4H-SiC (P63mc) with Ti on 2.78% of the C sites (1.3×10²¹ cm⁻³), periodic array of neutral dopants, site beside 4 Si (quasi-cubic), at the undoped r2SCAN lattice, site symmetry m, no spin-orbit coupling by TASK on r2SCAN geometries (remark: not checked against measurements) → calculated mean energy of the second-lowest Ti d level in the gap (above the valence band edge) 2.05 eV, calculated bottom of the second-lowest Ti d level in the gap (above the valence band edge) 1.84 eV, calculated top of the second-lowest Ti d level in the gap (above the valence band edge) 2.16 eV, filling of the second-lowest Ti d level in the gap 100 %, share on Ti of the second-lowest Ti d level in the gap 48 %